Simulation summary

Q: What does GGA-PBEsol give for the (110) surface of Sr2Au2Bi (space group Cmmm) (9.0 Å film)?
A: The γ_surf is 0.9 J/m2.

Q: What does HSE give for Fe4Co4Pt (space group Imm2) (remark: doubtful: it includes the strain energy of another functional's geometry)?
A: The E_f is -0.1 eV per atom.